First-principles data

RPBE predicts that Zr on Si's site in CoSi (P213) (remark: not checked against measurements) has a formation energy relative to the most stable Zr site in the extreme Co-rich limit, where a native defect has zero formation energy of 0.00 eV, a formation energy relative to the most stable Zr site in the extreme Si-rich limit, where a native defect has zero formation energy of 0.00 eV and a defect formation energy relative to the lowest-energy Zr site, with chemical potentials halfway between their extremes of 0.00 eV.